Simulation summary

amorphous SiO2 with 4.1 OH per nm², reaction O-[C2H6ClSi]* + Hf(NMe2)4 → O-Hf(NMe2)3* + [C2H6ClSi]NMe2 (Hf(NMe2)4 = tetrakis(dimethylamido)hafnium) at a full inhibitor layer of dichlorodimethylsilane (bound by SiMe2Cl2 + H* → SiC2H6Cl* + HCl; 2.8 per nm²), 1.45 nm² cell, gas at 10 Pa
functional: transition-state theory on HSE06-D3(BJ)//r2SCAN+rVV10
remark: not checked against measurements; an unconfirmed saddle; one patch of a glass that a learned potential made; the slab has a lower form; with estimated vibrations
log10 of the rate constant of the reaction from the adsorbed state in s⁻¹ (250 °C): -18.0

SiCl2 adsorbed on the bare (0001) facet of Ru, adsorbed as the whole molecule, 0.99 per square nanometre
functional: rev-vdW-DF2
remark: at best metastable, as a reacted form is lower in r2SCAN+rVV10
shortest bond from adsorbate Si to surface Ru: 2.35 Å

a-HfO2 (6.7 OH/nm²), reaction O-[C3H9Si]* + MoO2Cl2 → O-MoOCl2(O[C3H9Si])* at a full inhibitor layer of (dimethylamino)trimethylsilane (bound by SiMe3(NMe2) + H* → SiC3H9* + C2H7N; 2.5 per nm²), surface cell area 1.19 nm²
functional: rev-vdW-DF2//r2SCAN+rVV10
remark: not checked against measurements; an unconfirmed saddle; one patch of a glass that a learned potential made
transition-state energy (relative to the separated reactants): 0.52 eV
activation barrier (from the adsorbed state): 1.35 eV

low-density amorphous InGaZnO4 (5.24 g/cm³) with one O atom replaced by Cl, on a fourfold O site with Zn (2.02, 2.04 Å) and In (2.22, 2.23 Å) neighbors in the pristine host, Fermi energy at the conduction band edge, with respect to ½Cl2 and ½O2
functional: r2SCAN
remark: a learned potential made the glass; not checked against measurements; one site in one model; in a larger cell the conduction band may take its electrons
formation energy (charge -1): 2.40 eV